DFT (r2SCAN) predicts that TlCdBiCl6 (space group P312) has a formation energy per atom of -1.25 eV/atom.
N12 gives trigonal Cd3HgS2Te2 (space group P3m1) a formation energy per atom of -0.34 eV/atom.